DFT results

compound  space group  system  method  result
cubic AgMgSn  F-43m  -  r²SCAN+rVV10  average volume per atom 22.4 Å³ per atom
orthorhombic BaS4SiZn  Ama2  -  r²SCAN+rVV10  shear modulus of elasticity 21 GPa; E 53 GPa
orthorhombic O12Rb2Sb2UW  Pmc21  -  r2SCAN  ΔHf -2.27 eV atom⁻¹
O3-NaO2Ti  -  double counting: following, bands: r2scan, kelvin: 600, wavelength: 633  r²SCAN+DMFT at 600 K with no U on the anions  theoretical paramagnetic-state gap in the dynamical mean-field theory calculation of optical properties 0.0 eV; R(633 nm) from DMFT 15 %; DMFT absorption coefficient at 633 nm 5.5 per μm; DMFT optical spectral weight below 0.5 eV relative to band theory 69 %; DMFT-calculated solar-weighted absorptance of the optically smooth metal 69 %; light transmittance τv (10 nm film, DMFT) 94 %
rhombohedral Br2H2MgSi2  R-3m  temperature: 300, mass of: Si, mass: 118.7  Boltzmann equation in r²SCAN+rVV10, with Si's mass set to 118.7  phonon MFP at 50% κL accumulation at room temperature from the r2SCAN BTE with the atomic mass of one element modified 16.1 nm
trigonal Be4C5Si2  P-3m1  -  r2SCAN  ΔHf 0.07 eV atom⁻¹
rhombohedral CuIrLiRhSn2Zr2  R3m  -  derived from AMSET without the carriers' screening of phonons (r²SCAN's bands fitted to HSE06's, with spin-orbit coupling), and from the phonons' Boltzmann equation (r²SCAN+rVV10)  maximum p-type thermoelectric figure of merit at 600 K (κL scaled from 300 K) 1.63
monoclinic Au3LuO6  C2/m  -  r2SCAN  shear modulus of elasticity 37 GPa; E 99 GPa
VB3  R-3m  (01-15) surface  r2SCAN  WF 3.86 eV
rhombohedral Ag2Cu2Sn  R-3m  -  vdW-DF-cx  ΔHf 0.05 eV atom⁻¹
tetragonal ILi  P4/nmm  -  r²SCAN+D4  net spin moment 0.00 μB per atom
CaAlO(BO3)  Pccn  -  r2SCAN  static dielectric constant 6.6
monoclinic ordered Mg0.5Hg0.5S  C2/m  -  HSE06  ΔHf -0.86 eV atom⁻¹
Lu5Zr3Co16  P-4m2  -  r2SCAN  maximum local magnetic moment 1.57 Bohr magnetons; μ_0M_s 0.57 T; magnitude of the spin polarisation of the Fermi-level density of states 29 %; lowest energy among non-FM spin configurations, referenced to FM 39 meV per magnetic atom
orthorhombic CsHgScTe3  Cmcm  temperature: 300, bands: hse06, carriers: holes, doping: 19  perturbation theory (r²SCAN)  high-frequency dielectric constant used as input to AMSET 7.7
rhombohedral ordered Mg0.5Cd0.5Se2  R-3  temperature: 300  r²SCAN+rVV10  lattice contribution to the thermal conductivity at room temperature, maximized over direction (Boltzmann equation, r2SCAN functional) 1.64 W/mK; isotopically pure average lattice thermal conductivity at room temperature (r2SCAN, BTE) 1.62 W/mK; 4-phonon to total scattering rate ratio for heat-carrying modes (phonon BTE, r2SCAN, 300 K) 7.4 %; cutoff MFP giving half of the total lattice thermal conductivity at room temperature by the BTE with the r2SCAN meta-GGA 41.1 nm; r2SCAN phonon thermal conductivity in the a direction at room temperature from Boltzmann transport theory 1.58 W/mK; component of the lattice thermal conductivity tensor along b at room temperature (DFT-r2SCAN, BTE) 1.58 W/mK